Calculated properties

r2SCAN+rVV10 predicts that a freestanding (-111)-oriented monoclinic Hf0.5Zr0.5O2 (P21/c) thin film with a thickness of 6 cation layers (Hf and Zr in alternate planes, bare, doped with 1 Ta for Hf and 1 N for O per 44 Å² cell, dopants in the second cation layer) (remark: not checked against measurements) has an ECN_av(Ta) of 6.8, an average bond length around tantalum of 2.066 angstrom, a mean Ta Bader charge of 2.92 e, an average cation coordination of N of 4, an average bond length around nitrogen of 2.130 angstrom and a mean N Bader charge of -1.63 e.